{"compound": "thermal ALD of Ru on Ru(0001) from Ru(EtCp)(dmpd), then NH3, then H2", "system": "doses: 10 Pa for 2 s then 100 Pa for 10 s then 100 Pa for 10 s, with 5 s purges, dmpd: 2,4-dimethylpentadienyl", "method": "a mean-field microkinetic model on rev-vdW-DF2 (worse than guessing on published processes)", "remark": "this model missed its lab check; the model has no sink for the precursor's carbon, so any that stays limits growth; no growth of Ru, with solid C favoured; that may be false, as this functional puts deposition too far uphill; not yet steady", "net Ru growth per cycle at 100 °C [atoms/nm²]": 0.00, "net Ru growth per cycle at 200 °C [atoms/nm²]": 0.0051}